Compound; Symmetry; System; Functional; Remark; Result
AlGaBaSe₄; No. 125; -; HSE06; -; theoretical minimum direct band gap 3.20 eV
Mg₂Si₂AsP₃; No. 5; -; r²SCAN; -; "mass density 2.64 g cm⁻³; E_hull (compound itself excluded from the hull) 3 meV/atom; atomization energy per atom 3.72 eV per atom"
GaZnCuSe₃; No. 8; -; r²SCAN; -; theoretical minimum direct band gap 0.43 eV
ZnAl2GeN4; Pmn21; -; DD-RSH-CAM with spin-orbit coupling; -; theoretical band-gap energy 5.17 eV
NiSc₂Si; No. 38; -; r²SCAN+rVV10; -; magnetic moment per atom 0.00 μB/atom
Ce5Si3; P63/mcm; -; r²SCAN+rVV10; -; volume 26.9 Å^3/atom
Mo₄Y₄O₁₁(010) surface; No. 55; -; r²SCAN+rVV10; -; E_surf 1.79 J/m2
praseodymium stannate pyrochlore; -; -; HSE06; 4f moments left out; magnetic moment per atom 0.00 μB/atom
SnCo₁₅Mg₁₆Ge₁₆; No. 121; -; r²SCAN; the magnetic order is undecided; "maximum local magnetic moment 1.09 μB; magnetization 0.00 T; absolute spin polarisation at the Fermi level 0.00 %"
CaY2O4; Fd-3m; -; HSE06; -; theoretical band-gap energy 5.81 eV
moissanite-6H (carborundum); -; Co-for-Si substitution (Co_Si); the study of a defect (r²SCAN, against HSE06's band edges); -; "mid-gap defect formation energy in the most favourable chemical-potential limit 3.81 eV; defect formation energy E_f (most stable site, EF at mid-gap, growth conditions favoring the defect) 3.81 eV"
In₂AgAsTe₂; No. 119; -; r²SCAN+rVV10; -; "G-modulus 17 GPa; elastic modulus 45 GPa"